First-principles data

ζ-Fe2N-type W2C was studied in the RPA on the rivals' mixture (on r2SCAN's orbitals), where its RPA energy with respect to decomposition products equals 118 meV/atom.
ordered Mg0.25Cd0.25Zn0.5S (No. 121) was studied in the RPA on the rivals' mixture (on r2SCAN's orbitals), where its RPA energy with respect to decomposition products equals 23 meV/atom.
Within the RPA on the rivals' mixture (on r2SCAN's orbitals), HgZn2Se3 (No. 9) is found to have a RPA energy with respect to decomposition products of 13 meV/atom.
ordered Ta0.5Nb0.5O2 (No. 12) was studied in the RPA on the rivals' mixture (on r2SCAN's orbitals), where its RPA energy with respect to decomposition products equals 64 meV/atom.
SrZrTeO6 (No. 149) was studied in the RPA on the rivals' mixture (on r2SCAN's orbitals), where its RPA energy with respect to decomposition products equals 34 meV/atom.
ordered MgSe0.5S0.5 (No. 166) was studied in the RPA on the rivals' mixture (on r2SCAN's orbitals), where its RPA energy with respect to decomposition products equals 11 meV/atom.